Crystal, Functional, Remark, Allen-Feldman thermal conductivity at 300 K [W/(m K)], Thermal diffusivity at 300 K [mm²/s]
amorphous Hf95Ge5 oxide, r2SCAN+rVV10, a learned potential made the glass; this method failed its lab check; its conductivities tend to be low, 0.831, 0.327
a-HfAlMgOx (Hf:Al:Mg = 57:24:19), r2SCAN+rVV10, a learned potential made the glass; this method failed its lab check; its conductivities tend to be low, 0.861, 0.337
amorphous Zr87Sc13 oxynitride with 49% N, r2SCAN+rVV10, a learned potential made the glass; this method failed its lab check; its conductivities tend to be low, 0.989, 0.421
amorphous Hf65Sc35 oxide, r2SCAN+rVV10, a learned potential made the glass; this method failed its lab check; its conductivities tend to be low, 0.863, 0.340
a-InGaZrOx (In:Ga:Zr = 44:30:26), r2SCAN+rVV10, a learned potential made the glass; this method failed its lab check; its conductivities tend to be low, 0.866, 0.348
a-HfZrTaAlOx (Hf:Zr:Ta:Al = 52:24:15:9), r2SCAN+rVV10, a learned potential made the glass; this method failed its lab check; its conductivities tend to be low, 0.862, 0.343
a-TaNbSiOx (Ta:Nb:Si = 64:27:9), r2SCAN+rVV10, a learned potential made the glass; this method failed its lab check; its conductivities tend to be low, 0.695, 0.324
"a-Si-Al-O-N (cation ratio Si:Al = 89:11, N/(N+O) = 0.85)", r2SCAN+rVV10, a learned potential made the glass; this method failed its lab check; its conductivities tend to be low, 1.40, 0.671
a-ZnSiWOx (Zn:Si:W = 66:26:8), r2SCAN+rVV10, a learned potential made the glass; this method failed its lab check; its conductivities tend to be low, 0.603, 0.258
amorphous As37Ge24Se39, r2SCAN+rVV10, a learned potential made the glass; this method failed its lab check; its conductivities tend to be low, 0.168, 0.119
a-ZrAlHfSiOx (Zr:Al:Hf:Si = 42:23:18:17), r2SCAN+rVV10, a learned potential made the glass; this method failed its lab check; its conductivities tend to be low, 0.913, 0.378
a-HfSiZrMgOx (Hf:Si:Zr:Mg = 47:31:13:9), r2SCAN+rVV10, a learned potential made the glass; this method failed its lab check; its conductivities tend to be low, 0.757, 0.322
amorphous Al79Hf21 oxynitride with 46% N, r2SCAN+rVV10, a learned potential made the glass; this method failed its lab check; its conductivities tend to be low, 1.05, 0.438
a-AlMgLaOx (Al:Mg:La = 75:19:6), r2SCAN+rVV10, a learned potential made the glass; this method failed its lab check; its conductivities tend to be low, 1.35, 0.554
"a-Ga–Ge–Si–Se (28 at.% Ga, 8 at.% Ge, 20 at.% Si and 44 at.% Se)", r2SCAN+rVV10, a learned potential made the glass; this method failed its lab check; its conductivities tend to be low, 0.244, 0.160
a-Ge–Te (14 at.% Ge and 86 at.% Te), r2SCAN+rVV10, a learned potential made the glass; this method failed its lab check; its conductivities tend to be low, 0.130, 0.115
a-SiCaLaOx (Si:Ca:La = 54:27:19), r2SCAN+rVV10, a learned potential made the glass; this method failed its lab check; its conductivities tend to be low, 0.679, 0.335
a-AlSiYOx (Al:Si:Y = 61:23:16), r2SCAN+rVV10, a learned potential made the glass; this method failed its lab check; its conductivities tend to be low, 1.04, 0.470
amorphous Ge30Se70, r2SCAN+rVV10, a learned potential made the glass; this method failed its lab check; its conductivities tend to be low, 0.147, 0.119
amorphous Sb33Ge32S35, r2SCAN+rVV10, a learned potential made the glass; this method failed its lab check; its conductivities tend to be low, 0.176, 0.123
a-AlNbTeOx (Al:Nb:Te = 38:11:51), r2SCAN+rVV10, a learned potential made the glass; this method failed its lab check; its conductivities tend to be low, 0.627, 0.296
a-TiMgOx (Ti:Mg = 62:38), r2SCAN+rVV10, a learned potential made the glass; this method failed its lab check; its conductivities tend to be low, 1.30, 0.479
"a-As–Te–S (22 at.% As, 49 at.% Te and 29 at.% S)", r2SCAN+rVV10, a learned potential made the glass; this method failed its lab check; its conductivities tend to be low, 0.140, 0.112
"a-Ge–Sb–Te (6 at.% Ge, 37 at.% Sb and 57 at.% Te)", r2SCAN+rVV10, a learned potential made the glass; this method failed its lab check; its conductivities tend to be low, 0.159, 0.137